DFT results

MnSiF6 [R-3] / r2SCAN+U / zz component of the F electric-field-gradient tensor in its principal axis system 13.8 ×10²¹ V/m² / asymmetry parameter η of the F EFG tensor 0.15